Computed values

Task: estimate the r²SCAN+rVV10 result for tetragonal PaGeTe (I4/mmm).
Answer: shear modulus 55 GPa and Young's modulus 138 GPa

Q: What does r²SCAN with the coupling to phonons give for LiPd2Si (Fm-3m) (spin-orbit: if heavy)?
A: The Sommerfeld coefficient γ in r2SCAN, with any correction for spin-orbit coupling is 5.50 mJ/(mol K²).

Q: What does r²SCAN give for cubic Zn4Be3Si3O13 (P-43n) (temperature: 300)?
A: The lattice thermal conductivity in its best direction at 300 K by the Boltzmann equation in r2SCAN is 18.77 W/(m K), the mean lattice thermal conductivity with one isotope of each element at 300 K by the Boltzmann equation in r2SCAN is 19.10 W/(m K), the share of the heat-carrying phonons' scattering that is by four-phonon collisions at 300 K by the Boltzmann equation in r2SCAN is 5.0 %, the free path beyond which half of the heat is carried at 300 K by the Boltzmann equation in r2SCAN is 210.2 nm, the lattice thermal conductivity along a at 300 K by the Boltzmann equation in r2SCAN is 18.77 W/(m K) and the lattice thermal conductivity along b at 300 K by the Boltzmann equation in r2SCAN is 18.77 W/(m K).

Task: estimate the GGA-PBEsol result for Sc7As5Te2 (R-3m).
Answer: formation energy -1.43 eV/atom

Task: estimate the anisotropic Eliashberg theory in r²SCAN result for orthorhombic ScPt3B (Cmm2).
Answer: superconducting temperature by anisotropic Eliashberg theory in r2SCAN 0.8 K

Task: estimate the r²SCAN result for cubic Na4Ga3Si3O12Br (P-43n).
Answer: formation energy -2.48 eV/atom

Q: What does r²SCAN give for Cs2Rb2TiO4 (P-1)?
A: The volume is 24.1 Å³/atom.

Q: What does r²SCAN give for YSiHBrF3 (Cmcm)?
A: The formation energy is -2.66 eV/atom.